First-principles data

1. Si–H oxidation reaction between SiF<sub>3</sub>-H and CH3C(O)OOH in water, explicit solvation by 3 extra waters, 1 molar etchant, oxidation in more than one elementary step: B3LYP-D4/C-PCM (remark: this method missed its lab check; B3LYP-D4 and ωB97M-V disagree, so the saddle may be misplaced) Gibbs energy rise at 25 °C (between the two points that set ωB97M-V's barrier) 43.1 kJ/mol
2. initially clean amorphous HfO<sub>2</sub> after adsorption of 5.0 HCl/nm², 1.20 nm² surface cell: r2SCAN+rVV10 (remark: a rebuilt layer, which a real surface needn't reach; one patch of a glass that a learned potential made) highest occupied level of the slab's upper half (relative to vacuum) -7.35 eV, lowest unoccupied level of the slab's upper half (relative to vacuum) -3.12 eV
3. amorphous indium gallium zinc oxide with an atomic ratio of In:Ga:Zn = 1:3:6, O atom (neighbours Ga at 1.84 Å (which has 4 O), Zn at 2.04 Å (4 O), Zn at 2.06 Å (4 O), In at 2.20 Å (6 O); 3.68 Å from the defect) at an O vacancy (charge +2; the missing O was bonded to 2 In, 1 Ga and 1 Zn; nearest metals In at 2.0 Å, Zn at 2.2 Å, Ga at 2.3 Å, In at 2.7 Å and Zn at 3.3 Å): LAK with a full core hole on r2SCAN geometries (remark: such values missed their lab check; a learned potential made the glass; includes a lasting rearrangement of the glass) shift of the onset of the O K-edge absorption (relative to the same atom without the defect) 0.03 eV, shift of the centroid of the O K-edge absorption (relative to the same atom without the defect) 0.21 eV
4. clean TiN(100), reaction Ru(C6H6)(chd) → Ru(chd)* + C6H6* (Ru(C6H6)(chd) = (benzene)(1,3-cyclohexadiene)ruthenium) at a full inhibitor layer of acetylacetone (enol) (bound by Hacac → C5H7O2* + ½ H2; 3.4 per nm²), less one molecule per cell,, 1.78 nm² supercell, gas pressure 10 Pa: transition-state theory on rev-vdW-DF2//r2SCAN+rVV10 (remark: not checked against measurements; from a constrained structure, not a true saddle; its electronic state is in doubt; with estimated vibrations) Arrhenius activation energy of the reaction from the adsorbed state (250 °C) 1.67 eV, log10 of the rate constant of the reaction from the adsorbed state in s⁻¹ (250 °C) -3.0, log10 of the forward rate per site in s⁻¹, ignoring the reverse reaction (250 °C) -12.9
5. magnesia (MgO), point defect Ba<sub>Mg</sub>, neutral charge state: r2SCAN + T-matrix (remark: not checked against measurements) resonant phonon-scattering frequency 3.2 THz
6. reaction Mo(N(CH3)2)4(g) + 16/3 O3(g) → Mo(s) + 8 CO2(g) + 12 H2(g) + 2 N2(g): CCSD(T) with measured sublimation enthalpies reaction enthalpy at 298 K -41.96 eV
7. perovskite SrTiO<sub>3</sub> with 4 Sr replaced by Ba in a supercell of 8 formula units, one quasi-random cell, (001) film at +3% biaxial strain, space group Ama2, pseudocubic axes a ≤ b, single domain at 0 K and fixed strain: GGA-PBEsol (remark: the same calculation in r2SCAN+rVV10 missed its lab check; for one orientation of the dopants; the cell is polar, so this may be a frozen ferroelectric's response; omits the quantum motion that keeps real SrTiO3 non-polar) mean static permittivity 48.0, static permittivity normal to the film 69.5, static permittivity along a 37.3, static permittivity along b 37.3, static permittivity along c 69.5
8. structural model 4 of SiO<sub>2</sub> on (001)-oriented Si, O atom (bonded to 2 Si at 1.57 to 1.74 Å with an angle of 154°; 3.5 Å from the defect's centre; 4.7 Å into the amorphous SiO2 from the interface) at an O dangling bond (backed by one Si) (charge -1; 3.1 Å into the amorphous SiO2 from the interface) in a stack: HSE06 ΔSCF (remark: atoms' shifts narrowly missed their lab check; one small model of the interface) core-level O 1s binding-energy shift (relative to the mean line inside the amorphous SiO2 without the defect) -2.48 eV
9. Ru [P63/mmc], jump of one solute In atom into a neighboring Ru vacancy, 2.7 Å jump with fractional vector 1, 1, 0: PBEsol + a wind-force scattering model (remark: the same calculation in r2SCAN missed its lab check; its sign is often wrong in transition metals) electron-wind coefficient K, the wind's effective charge times the resistivity (negative if pushed along the electron flow) (current along the jump) 56 μΩ cm
10. amorphous indium gallium zinc oxide with an atomic ratio of In:Ga:Zn = 2:2:1, O atom (bonded to 1 In and 2 Zn; 3.77 Å from the defect) at interstitial H (charge +1; as a hydroxyl; nearest metals Ga at 2.4 Å, Zn at 2.6 Å, In at 2.7 Å, Ga at 2.8 Å and In at 2.9 Å): r²SCAN (remark: not checked against measurements; a learned potential made the glass; without the cell's charged background, about 0.2 eV higher per unit of positive charge; with the core hole its sign may differ) initial-state O 1s binding-energy shift (relative to its element's mean in the defect-free film) -0.52 eV, initial-state O 1s binding-energy shift (relative to the same atom without the defect) 0.11 eV
11. amorphous In-Ga-Zn oxide (In:Ga:Zn = 3:1:1), O atom (neighbours In at 2.06 Å (which has 7 O), In at 2.09 Å (6 O), In at 2.15 Å (5 O)), defect-free, quenched sample 1, 1 eV broadening, energy scale calibrated to ZnO's measured peak: LAK with a full core hole on r2SCAN geometries (remark: such values missed their lab check; a learned potential made the glass) onset of the O K-edge absorption (where the cross-section reaches 0.25 Mb) 531.01 eV, centroid of the O K-edge absorption (over 528 to 548 eV) 538.30 eV, peak energy of the O K-edge absorption (1st of 3 peaks) 532.9 eV, peak energy of the O K-edge absorption (2nd of 3 peaks) 537.8 eV, peak energy of the O K-edge absorption (3rd of 3 peaks) 540.6 eV
12. isolated neutral Mg–V atom pair, Φ = V/V<sub>C</sub>, with V<sub>C</sub> the bare-nucleus Coulomb repulsion, lowest electronic state found: scalar-relativistic r2SCAN (remark: not checked against measurements) screening function (0.15 Å apart) 0.365, screening function (0.2 Å apart) 0.278, screening function (0.25 Å apart) 0.218, screening function (0.3 Å apart) 0.178, screening function (0.35 Å apart) 0.146, screening function (0.4 Å apart) 0.116
13. gas-phase dissociative ionization e⁻ + SnCl3(OiPr) → SnCl3 + OiPr⁺ (rearranged) + 2 e⁻: PBE0-D3(BJ)//ωB97X-D3(BJ) (remark: not checked against measurements) thermochemical threshold energy at 0 K 8.61 eV
14. monoclinic zirconium dioxide [P2<sub>1</sub>/c, no. 14], point defect As<sub>Zr</sub>, charge 0, spin 1/2, about C1 symmetry, nucleus: O with 1 As at 1.81 Å and 2 Zr at 2.16 to 2.21 Å, 1.81 Å from the atom with the most spin: PBEsol on HSE06 geometries (remark: this charge is never the stable one) isotropic ¹⁷O hyperfine coupling a -37.0 MHz, axial ¹⁷O hyperfine coupling b (A∥ = a + 2b) -19.5 MHz, quadrupole coupling eQVzz/h of ¹⁷O -5.74 MHz, net spin on the atom (in its Voronoi cell) 0.118 electrons
15. HF-induced Ge–H bond rupture in GeH<sub>3</sub>-H in aqueous media, 3 additional explicit water molecules, 1 M etchant, direct pathway without adduct formation: DLPNO-CCSD(T)/CBS//B3LYP-D4 plus ωB97M-V/SMD solvation (remark: this method missed its lab check; the change with temperature is unreliable; ωB97M-V's barriers for Ge and SiGe are far above those from measured etch rates) log10 of the Eyring rate per bond in s⁻¹ (80 °C, 1 mol/L of etchant) -12.2
16. cubic perovskite STO, point defect Zn<sub>Sr</sub>: DD-RSH-CAM lowest stable charge 0.00 e
17. α-cristobalite SiO2(101) with 4.9 single silanols per nm², C atom (in C6H17HfN2Se; bonded to 3 H and C; one of 2 alike) of the adsorbed product of the step O-Hf(NEtMe)3* + H2Se → O-Hf(NEtMe)2(SeH)* + HNEtMe (earlier: Hf(NEtMe)4 binds at O-H and loses NEtMe as HNEtMe), coverage 0.61 per nm²: PBEsol ΔSCF on r2SCAN+rVV10 geometries (remark: its lab check passed, but had no case like this; the product may have lower forms) core-level C 1s binding energy (from the vacuum level of the adsorbate-free surface, calibrated to one measured line) 289.69 eV
18. the gas-phase reaction HfI4 + Si(NH2)4 → Hf(NH2)I3 + SiI(NH2)3, second reactant: a molecular model of an amino group; surface modeled: silicon nitride: CCSD(T)//ωB97X-D3(BJ) (remark: not checked against measurements; the pair has a much lower bound form, so the molecule may stay on the site instead) reaction enthalpy at 298 K 44.1 kJ/mol
19. Mg<sub>4</sub>Rh<sub>7</sub>As<sub>6</sub> [Im-3m, no. 229], cell and coordinates from the r²SCAN meta-GGA: r2SCAN + spin-orbit coupling + Boltzmann transport with a constant mean free path (remark: the same calculation in r2SCAN missed its lab check) ordinary weak-field Hall coefficient at 295 K (negative if electron-like) 4.88 ×10⁻¹⁰ m³/C
20. bare β-Si3N4(10-10), etch step CH3Cl(g) → CH3 (on 1 N) + Cl (on 1 Si), with the surface's N-Si parted (CH3Cl breaking its C-Cl bond), 1.32 nm² cell: r2SCAN+rVV10 calculated gap of the thin slab with its surface states (before the step) 1.86 eV, calculated gap of the thin slab with its surface states (at the transition state) 0.73 eV, calculated gap of the thin slab with its surface states (with the products adsorbed) 2.02 eV
21. clean Si(100)-p(2×2) buckled-dimer surface after addition of 13.5 F atoms per nm², recoil ejection of F from the surface, 7.563 eV F recoil perpendicular to and away from the surface, outermost site, 1 F–Si surface bond, cell area 1.18 nm², 0 K, one run: r2SCAN molecular dynamics force pulling the F back (at 6.35 fs) 3.80 eV/Å, force pulling the F back (at 13.66 fs) 3.36 eV/Å, force pulling the F back (at 22.48 fs) 2.65 eV/Å, force pulling the F back (at 33.31 fs) 1.54 eV/Å, force pulling the F back (at 46.34 fs) 0.91 eV/Å, force pulling the F back (at 61.37 fs) 0.51 eV/Å
22. amorphous In-Zn oxide (In:Zn = 1:5), 13 O atoms (those within 4 Å of the defect) at an O vacancy (charge +2; the missing O was bonded to 4 Zn; nearest metals Zn at 1.7 Å, Zn at 2.1 Å, Zn at 2.9 Å, Zn at 2.9 Å and Zn at 3.0 Å): r²SCAN (remark: not checked against measurements; a learned potential made the glass; without the cell's charged background, about 0.2 eV higher per unit of positive charge) mean initial-state O 1s binding-energy shift (relative to the same atoms without the defect) -0.02 eV
23. NH<sub>3</sub>* on Co/Si-terminated CoSi<sub>2</sub>(110), surface cell area 1.21 nm²: rev-vdW-DF2 (remark: not checked against measurements; at best metastable in rev-vdW-DF2; the program warned about an electronic state) mean adsorption energy per adsorbate (negative if bound) (6.6 per nm²) -0.42 eV
24. anatase TiO2 with 2 Lu for Ti and 1 O vacancy in 8 formula units, lowest arrangement found, stress-free: HSE06 on r2SCAN+rVV10 geometries (remark: the same calculation in r2SCAN+rVV10 missed its lab check; the anatase cell is probably only metastable; the anatase cell is partly reconstructed; these methods wrongly put other TiO2 phases below rutile) energy relative to the rutile phase -63.0 meV per formula unit